At the r²SCAN+rVV10 level, polar orthorhombic (Pca21) HfO2 ((011) film at +2% biaxial strain, lowest unconstrained path found for polarization reversal in 32 formula units) (remark: not checked against measurements) shows a polarization reversal barrier of 27.0 meV per formula unit.